| Crystal | Symmetry | System | expt. | Theory | Remark | Result |
|---|---|---|---|---|---|---|
| rhombohedral ScBi<sub>2</sub>FeO<sub>6</sub> | R3 | +1% biaxial (0001) strain at constant perpendicular cell length | - | GGA-PBEsol | - | largest spin moment on one atom 3.939 μB; energy relative to the unstrained cell 2.319 meV/atom; mean in-plane stress, positive in tension 3.224 GPa |
| KZnErH6 | P3m1 | - | - | r2SCAN meta-GGA | not the ground state | largest spin moment on one atom 2.835 μB |
| tetragonal Gd<sub>3</sub>LaB<sub>24</sub> | P4/mmm | - | - | PBE+U | - | largest spin moment on one atom 6.880 μB |
| FeRuVO6 | P42nm | - | - | r2SCAN meta-GGA | - | largest spin moment on one atom 4.050 μB |
| Hf<sub>4</sub>VSnS<sub>12</sub> | - | atomically thin sheet | - | GGA-PBEsol | - | largest spin moment on one atom 0.891 μB |
| tetragonal BaMnAsBi | I4/mmm | - | - | r2SCAN meta-GGA | - | largest spin moment on one atom 4.051 μB |
| K3CrF6 | Fm-3m | - | - | GGA-PBEsol | - | largest spin moment on one atom 2.695 μB |
| tetragonal CrN | I4/mmm | (001) plane strained biaxially by +1.2% | unstrained CrN (orthorhombic, Pnma): ordered moment = 2.4 μB (for Cr) | PW91 | - | largest spin moment on one atom 2.031 μB |
| Cr2SiO4 | Fddd | - | - | DFT-LDA | - | largest spin moment on one atom 3.454 μB |
| cubic perovskite BaIrO<sub>3</sub> | - | - | - | GGA-PBEsol | doubtful | largest spin moment on one atom 0.000 μB |
| orthorhombic Cs<sub>2</sub>Fe<sub>2</sub>As<sub>2</sub>O<sub>7</sub> | Imm2 | - | - | r2SCAN meta-GGA | - | largest spin moment on one atom 3.950 μB |
| Mg2TiMnO6 | P4/mmm | - | - | GGA-PBEsol | not the ground state | largest spin moment on one atom 2.568 μB |
| rhombohedral MnS | R-3m | - | MnS (α, Fm-3m): ordered moment = 5 μB (for Mn, 4.2 K) | DFT-LDA | - | largest spin moment on one atom 3.944 μB; shear modulus (Hill average) 52.64 GPa; Young's modulus (Hill average) 133.0 GPa; elastic constant C11 166.3 GPa; elastic constant C12 50.26 GPa; elastic constant C13 65.37 GPa |
| tetragonal Mg<sub>6</sub>CdFeO<sub>8</sub> | P4/mmm | (001) plane strained biaxially by -0.5% | - | GGA-PBE | - | largest spin moment on one atom 3.543 μB; energy relative to the unstrained cell 0.535 meV/atom; mean in-plane stress, positive in tension -1.075 GPa |
| MgFeO2 | Pmmm | - | - | GGA-PBEsol | - | largest spin moment on one atom 3.370 μB |
| tetragonal CoCuMo<sub>2</sub> | P4/mmm | same cell size and shape as CoCuAl<sub>2</sub> | - | GGA-PBEsol | doubtful | largest spin moment on one atom 0.947 μB; Drude plasma energy (mean over directions) 5.893 eV; Drude plasma energy (in the basal plane) 6.363 eV |